First-principles data

According to r2SCAN, S_O–Si_Hf in monoclinic HfO2 (charge 0, on the O site with 4 Hf at 2.14 to 2.25 Å) (remark: such values missed their lab check) has an O 1s E_B(defective) − E_B(pristine) in the initial-state picture for an atom 2.0 Å from the defect centre of 0.29 eV, an initial-state ΔE_B(O 1s), defective minus perfect crystal, for a single atom 2.2 Å from the defect centre (lower signed value of 2 site types there) of 0.15 eV, an initial-state O 1s core-level binding energy shift relative to the pristine crystal for an atom 2.2 Å from the defect center (higher value of 2 inequivalent site types at that distance) of 0.49 eV, an O 1s E_B(defective) − E_B(pristine) in the initial-state picture for an atom 2.5 Å from the defect centre of -0.50 eV, an initial-state ΔE_B(O 1s), defective minus perfect crystal, for a single atom 2.7 Å from the defect centre (lower signed value of 2 site types there) of -0.81 eV and an initial-state O 1s core-level binding energy shift relative to the pristine crystal for an atom 2.7 Å from the defect center (higher value of 2 inequivalent site types at that distance) of 0.50 eV. According to r2SCAN, V_O–H_i in rutile (TiO2) (charge +1) (remark: such values missed their lab check; the H fills the vacancy) has an O 1s E_B(defective) − E_B(pristine) in the initial-state picture for an atom 2.5 Å from the defect centre of 0.01 eV, an initial-state O 1s core-level binding-energy shift relative to the perfect crystal, averaged over 8 atoms 2.7 Å from the defect center of 0.01 eV, an initial-state O 1s core-level binding-energy shift relative to the perfect crystal, averaged over 2 atoms 2.9 Å from the defect center of -0.01 eV, an initial-state O 1s core-level binding-energy shift relative to the perfect crystal, averaged over 2 atoms 3.3 Å from the defect center of -0.09 eV, an initial-state O 1s core-level binding-energy shift relative to the perfect crystal, averaged over 2 atoms 3.9 Å from the defect center of 0.19 eV and an O 1s E_B(defective) − E_B(pristine) in the initial-state picture for an atom 4.0 Å from the defect centre of 0.18 eV. At the r2SCAN level, B_Be–B_Be in wurtzite BeO (charge -2) (remark: such values missed their lab check) shows an O 1s E_B(defective) − E_B(pristine) in the initial-state picture for an atom 1.5 Å from the defect centre of -2.01 eV, an O 1s E_B(defective) − E_B(pristine) in the initial-state picture for an atom 1.7 Å from the defect centre of -0.38 eV, an initial-state ΔE_B(O 1s), defective minus perfect crystal, for a single atom 2.4 Å from the defect centre (lower signed value of 2 site types there) of -2.70 eV, an initial-state O 1s core-level binding energy shift relative to the pristine crystal for an atom 2.4 Å from the defect center (higher value of 2 inequivalent site types at that distance) of -0.51 eV, an initial-state ΔE_B(O 1s), defective minus perfect crystal, for a single atom 2.7 Å from the defect centre (lower signed value of 2 site types there) of -2.90 eV and an initial-state O 1s core-level binding energy shift relative to the pristine crystal for an atom 2.7 Å from the defect center (higher value of 2 inequivalent site types at that distance) of 0.09 eV. According to r2SCAN, Nb_Zr–Sc_Zr in m-ZrO2 (charge 0) (remark: such values missed their lab check) has an O 1s E_B(defective) − E_B(pristine) in the initial-state picture for an atom 0.6 Å from the defect centre of 0.60 eV, an O 1s E_B(defective) − E_B(pristine) in the initial-state picture for an atom 2.3 Å from the defect centre of 0.31 eV, an O 1s E_B(defective) − E_B(pristine) in the initial-state picture for an atom 2.4 Å from the defect centre of -0.22 eV, an O 1s E_B(defective) − E_B(pristine) in the initial-state picture for an atom 2.5 Å from the defect centre of 0.42 eV, an O 1s E_B(defective) − E_B(pristine) in the initial-state picture for an atom 2.8 Å from the defect centre of -0.28 eV and an initial-state O 1s core-level binding-energy shift relative to the perfect crystal, averaged over 2 atoms 2.9 Å from the defect center of -0.15 eV. At the r2SCAN level, C_Al–La_Al in sapphire (Al2O3) (charge +1) (remark: such values missed their lab check) shows an O 1s E_B(defective) − E_B(pristine) in the initial-state picture for an atom 3.7 Å from the defect centre of 0.54 eV and an O 1s E_B(defective) − E_B(pristine) in the initial-state picture for an atom 4.2 Å from the defect centre of 0.52 eV. According to r2SCAN, N_O–P_Si in zircon-type ZrSiO4 (charge 0) (remark: such values missed their lab check) has an O 1s E_B(defective) − E_B(pristine) in the initial-state picture for an atom 1.9 Å from the defect centre of 0.53 eV, an initial-state O 1s core-level binding-energy shift relative to the perfect crystal, averaged over 2 atoms 2.1 Å from the defect center of 0.62 eV, an initial-state O 1s core-level binding-energy shift relative to the perfect crystal, averaged over 2 atoms 3.0 Å from the defect center of -0.07 eV, an initial-state O 1s core-level binding-energy shift relative to the perfect crystal, averaged over 2 atoms 3.1 Å from the defect center of -0.09 eV, an O 1s E_B(defective) − E_B(pristine) in the initial-state picture for an atom 3.3 Å from the defect centre of -0.06 eV and an O 1s E_B(defective) − E_B(pristine) in the initial-state picture for an atom 3.4 Å from the defect centre of 0.03 eV. According to r2SCAN, P_Si–Y_Hf in hafnon (HfSiO4) (charge -2) (remark: such values missed their lab check) has an O 1s E_B(defective) − E_B(pristine) in the initial-state picture for an atom 0.5 Å from the defect centre of -0.46 eV, an O 1s E_B(defective) − E_B(pristine) in the initial-state picture for an atom 2.2 Å from the defect centre of 0.11 eV, an O 1s E_B(defective) − E_B(pristine) in the initial-state picture for an atom 2.4 Å from the defect centre of -0.15 eV, an initial-state ΔE_B(O 1s), defective minus perfect crystal, for a single atom 2.7 Å from the defect centre (lower signed value of 2 site types there) of -2.29 eV, an initial-state O 1s core-level binding energy shift relative to the pristine crystal for an atom 2.7 Å from the defect center (higher value of 2 inequivalent site types at that distance) of -0.82 eV and an initial-state ΔE_B(O 1s), defective minus perfect crystal, for a single atom 3.0 Å from the defect centre (lower signed value of 2 site types there) of -0.85 eV. According to r2SCAN, Y on La's site next to a vacancy of La in hexagonal La2O3 (space group P-3m1) (charge -3) (remark: such values missed their lab check) has an O 1s E_B(defective) − E_B(pristine) in the initial-state picture for an atom 1.4 Å from the defect centre of -0.69 eV, an O 1s E_B(defective) − E_B(pristine) in the initial-state picture for an atom 2.1 Å from the defect centre of -0.63 eV, an initial-state O 1s core-level binding-energy shift relative to the perfect crystal, averaged over 2 atoms 3.1 Å from the defect center of -0.29 eV, an O 1s E_B(defective) − E_B(pristine) in the initial-state picture for an atom 3.2 Å from the defect centre of -0.65 eV, an O 1s E_B(defective) − E_B(pristine) in the initial-state picture for an atom 3.3 Å from the defect centre of -0.65 eV and an initial-state ΔE_B(O 1s), defective minus perfect crystal, for a single atom 3.8 Å from the defect centre (lower signed value of 2 site types there) of -0.59 eV. According to r2SCAN, Mg on In's site next to Zr on In's site in bixbyite In2O3 (space group Ia-3) (charge 0, on the In site with 6 O at 2.18 Å and the In site with 6 O at 2.13 to 2.23 Å) (remark: such values missed their lab check) has an initial-state ΔE_B(O 1s), defective minus perfect crystal, for a single atom 1.4 Å from the defect centre (lower signed value of 2 site types there) of -0.29 eV, an initial-state O 1s core-level binding energy shift relative to the pristine crystal for an atom 1.4 Å from the defect center (higher value of 2 inequivalent site types at that distance) of -0.13 eV, an O 1s E_B(defective) − E_B(pristine) in the initial-state picture for an atom 2.5 Å from the defect centre of -0.41 eV, an initial-state ΔE_B(O 1s), defective minus perfect crystal, for a single atom 2.8 Å from the defect centre (lower signed value of 2 site types there) of -0.43 eV, an initial-state O 1s core-level binding energy shift relative to the pristine crystal for an atom 2.8 Å from the defect center (higher value of 2 inequivalent site types at that distance) of 0.11 eV and an O 1s E_B(defective) − E_B(pristine) in the initial-state picture for an atom 2.9 Å from the defect centre of 0.05 eV. According to r2SCAN, La_Hf–Y_Zr in HfZrO4 (space group Pc) (polar orthorhombic phase, Hf and Zr in alternate (001) planes, charge 0) (remark: such values missed their lab check) has an initial-state O 1s core-level binding energy shift relative to the pristine crystal for an atom 4.0 Å from the defect center (higher value of 2 inequivalent site types at that distance) of -0.10 eV, an O 1s E_B(defective) − E_B(pristine) in the initial-state picture for an atom 4.1 Å from the defect centre of -0.18 eV, an O 1s E_B(defective) − E_B(pristine) in the initial-state picture for an atom 4.6 Å from the defect centre of 2.73 eV and an O 1s E_B(defective) − E_B(pristine) in the initial-state picture for an atom 6.9 Å from the defect centre of 0.27 eV. At the r2SCAN level, In_Ga–Li_i in monoclinic Ga2O3 (charge +1, on the Ga site with 6 O at 1.94 to 2.07 Å) (remark: such values missed their lab check) shows an O 1s E_B(defective) − E_B(pristine) in the initial-state picture for an atom 0.6 Å from the defect centre of 0.50 eV, an initial-state ΔE_B(O 1s), defective minus perfect crystal, for a single atom 2.4 Å from the defect centre (lower signed value of 2 site types there) of 0.37 eV, an initial-state O 1s core-level binding energy shift relative to the pristine crystal for an atom 2.4 Å from the defect center (higher value of 2 inequivalent site types at that distance) of 0.54 eV, an O 1s E_B(defective) − E_B(pristine) in the initial-state picture for an atom 2.6 Å from the defect centre of 0.32 eV, an O 1s E_B(defective) − E_B(pristine) in the initial-state picture for an atom 3.0 Å from the defect centre of 0.55 eV and an O 1s E_B(defective) − E_B(pristine) in the initial-state picture for an atom 3.1 Å from the defect centre of 0.56 eV. According to r2SCAN, B_Mg–F_O in MgO (space group Fm-3m) (charge 0) (remark: such values missed their lab check) has an initial-state O 1s core-level binding-energy shift relative to the perfect crystal, averaged over 2 atoms 2.2 Å from the defect center of 1.33 eV, an initial-state O 1s core-level binding-energy shift relative to the perfect crystal, averaged over 2 atoms 2.6 Å from the defect center of -0.79 eV, an O 1s E_B(defective) − E_B(pristine) in the initial-state picture for an atom 3.3 Å from the defect centre of -0.81 eV, an O 1s E_B(defective) − E_B(pristine) in the initial-state picture for an atom 3.4 Å from the defect centre of -0.09 eV and an initial-state O 1s core-level binding-energy shift relative to the perfect crystal, averaged over 2 atoms 4.0 Å from the defect center of -0.21 eV.